r2SCAN run on AlN (P63mc), ordered alloy with S on 1 of 8 N sites, wurtzite structure, neutral Al8N7S cell of symmetry P3m1, in tension along [0001], other stresses relaxed (remark: run without spin, though a magnetic state lies lower at the highest stress) finished: distance between the Al-N neighbours that the load stretches most (at 0% tensile strain) = 1.940 Å, distance between the Al-N neighbours that the load stretches most (at 1% tensile strain) = 1.954 Å, distance between the Al-N neighbours that the load stretches most (at 2.5% tensile strain) = 1.977 Å, distance between the Al-N neighbours that the load stretches most (at 5% tensile strain) = 2.024 Å, distance between the Al-N neighbours that the load stretches most (at 7.5% tensile strain) = 2.084 Å, distance between the Al-N neighbours that the load stretches most (at 10% tensile strain) = 2.179 Å